DFT results

Task: estimate the PET-OMat-S (machine-learned potential) result for Cr substituting for Au in A15 Ta3Au (Pm-3n) (1 in 8).
Answer: substitutional energy 0.04 eV

Task: estimate the DFT (PBEsol) result for a (11-20) slab of AgCsTeCl6 (No. 149) (thickness t = 10.4 Å).
Answer: mean nearest-neighbor separation 2.532 Å, extent of the slab's atomic coordinates along the surface normal 11.83 Å and minimum atomic pair distance r_min 2.324 Å

Task: estimate the HSE06 hybrid DFT result for a (010) slab of intermetallic NiAgIn2 (No. 44) (thickness t = 10.8 Å) (remark: doubtful: it includes the strain energy of another functional's geometry).
Answer: surface energy per unit area 0.94 J m-2

Q: What does SCAN+rVV10 give for Sn substituting for Bi (site 2 of 2) in LaScBi2O6 (R3) (1 in 6) (remark: doubtful: it includes the strain energy of another functional's geometry)?
A: The substitutional energy is -0.46 eV.

Q: What does PET-OMat-S+D3(BJ) (machine-learned potential) give for a (110) slab of titanium platinum gallium antimonide Ti2Pt2GaSb (No. 122) (thickness t = 10.7 Å)?
A: The surface energy per unit area is 2.13 J m-2.

Q: What does DFT (PBEsol) give for Gd6AsO8 (No. 143) (intermediate pair configuration)?
A: The shortest As–As distance is 3.653 Å.

Q: What does r2SCAN meta-GGA give for YSc2AlC (P4/mmm)?
A: The length of lattice vector a is 4.542 Å and the cell parameter along the c axis is 4.837 Å.

Q: What does r²SCAN+rVV10 give for intermetallic Sc3ZnAl2 (No. 123)?
A: The ΔEf is -0.48 eV/atom.

Q: What does r²SCAN+SOC give for intermetallic Pt2Ag (No. 139)?
A: The DOS within ~0.4 eV of EF is 0.847 states/eV per atom.

Task: estimate the DFT (PBEsol) result for LuSc3Ge4 (Cm).
Answer: speed of sound (longitudinal, polycrystalline) 5.245 km s⁻¹, S-wave velocity of the polycrystalline material 3.088 km s⁻¹ and ΘD (elastic) 381.4 K

Task: estimate the r2SCAN meta-GGA result for K4RbCsO2Cl2 (No. 83).
Answer: polycrystalline shear modulus in the Voigt-Reuss-Hill approximation 11.42 GPa, E_Hill 28.93 GPa, isotropic Poisson ratio (VRH) 0.266, speed of sound (longitudinal, polycrystalline) 3.617 km s⁻¹, S-wave velocity of the polycrystalline material 2.042 km s⁻¹ and ΘD (elastic) 220.2 K

Q: What does HSE06 hybrid DFT give for a (010) slab of Al5P3As2 (No. 8) (thickness t = 7.8 Å)?
A: The theoretical electronic band gap is 1.96 eV.

Q: What does DFT (PBEsol) give for As incorporated on the C sublattice (As_C) in RbC2O2 (No. 2) (substituted fraction x = 1/12) (remark: doubtful: it relaxed to a cell whose proportions differ from the given one's by over 8%)?
A: The substitutional energy is 1.89 eV.

Task: estimate the r²SCAN+SOC result for the hafnium sulfide HfS (No. 109) (remark: doubtful: it includes the strain energy of another functional's geometry).
Answer: ΔEf -1.68 eV/atom

Task: estimate the r²SCAN+SOC result for the platinum silver boride Pt2AgB (No. 11).
Answer: DOS within ~0.2 eV of EF 0.248 states/eV per atom

Q: What does r²SCAN+D3(BJ) give for InGeTe3 (No. 162)?
A: The B0 is 26 GPa.

Q: What does SevenNet-0+D3(BJ) (machine-learned potential) give for Fe incorporated on the Ga sublattice (Fe_Ga) (site 1 of 2) in indium gallium phosphide InGaP2 (No. 1) (substituted fraction x = 1/8)?
A: The substitutional energy is 0.68 eV.

Task: estimate the rev-vdW-DF2 result for F incorporated on the C sublattice (F_C) (site 1 of 2) in WNb4C2N3 (No. 156) (substituted fraction x = 1/8).
Answer: DOS within ~0.4 eV of EF 0.270 states/eV per atom

Task: estimate the r2SCAN meta-GGA result for a (11-20) slab of lithium zirconium fluoride Li2ZrF6 (No. 162) (thickness t = 5.0 Å).
Answer: CBM depth below vacuum 2.01 eV

Q: What does DFT-LDA give for a (001) slab of calcium cadmium oxide Ca2CdO3 (No. 71) (thickness t = 20.0 Å)?
A: The ionisation energy is 3.76 eV.

Task: estimate the HISS result for the (001) surface of CoPS (P21/c) (13.3 Å film).
Answer: theoretical electronic band gap 1.44 eV
In experiments on bulk CoPS (pyrite-type derivative, tetragonal), the band gap is 0.4 eV (298 K).

Q: What does PBEsol+DMFT give for the cesium iron sulfide CsFe2S3 (No. 12)?
A: The max. long-lived d moment (PM state) is 1.025 Bohr magnetons and the maximum short-time (τ = 0) d-shell moment is 2.131 Bohr magnetons.

Task: estimate the r²SCAN+SOC result for the (010) surface of Pd3Au4Cu (C2/m) (6.0 Å film) (remark: doubtful: it includes the strain energy of another functional's geometry).
Answer: surface energy per unit area 1.45 J m-2

Task: estimate the HSE06 hybrid DFT result for a neutral Cs interstitial in Cs2SeCl6 (Fm-3m) (36-atom cell).
Answer: theoretical E_LUMO − E_HOMO 1.419 eV, M_tot per cell 1 Bohr magnetons and maximum spin magnetic moment on a single atom 0.448 Bohr magnetons